Calculated properties

ZrSnS4 [P2/m] | r2SCAN (remark: doubtful: the gap is so narrow that the bands may be inverted) | harmonic mean of the directional hole effective masses: 0.651 m_0
monoclinic InSb2GaAlAs5 [Cm, #8] | r2SCAN (remark: doubtful: the gap is so narrow that the bands may be inverted) | harmonic mean of the directional hole effective masses: 0.264 m_0
tetragonal Ga4NAs2Sb [I-4, #82] | HSEsol+SOC (remark: doubtful: the gap is so narrow that the bands may be inverted) | harmonic mean of the directional hole effective masses: 0.107 m_0
tetragonal K2Sr2AsP [P-4m2, #115] | TASK (remark: doubtful) | harmonic mean of the directional hole effective masses: 1.726 m_0
rhombohedral ordered Cd0.8Mg0.2S [R3m, #160] | PBEsol | harmonic mean of the directional hole effective masses: 0.369 m_0 | Voigt–Reuss–Hill shear modulus: 17.67 GPa | Young's modulus E in the Hill approximation: 48.30 GPa | elastic constant C11: 90.29 GPa | elastic constant C12: 48.72 GPa
tetragonal calcium zinc molybdenum oxide (CaZnMo2O8) [I-4, #82] | LDA (remark: doubtful) | harmonic mean of the directional hole effective masses: 2.023 m_0
orthorhombic calcium zinc oxide (Ca2ZnO3) [Cmc2_1, #36] | TASK (remark: doubtful) | harmonic mean of the directional hole effective masses: 2.138 m_0
rhombohedral Sn2AsPS6 [R3, #146] | rVV10 | harmonic mean of the directional hole effective masses: 0.911 m_0 | Voigt–Reuss–Hill shear modulus: 6.43 GPa | Young's modulus E in the Hill approximation: 17.80 GPa | highest Γ-point phonon frequency of the simulation cell: 519.4 cm^-1 | ν_VRH: 0.385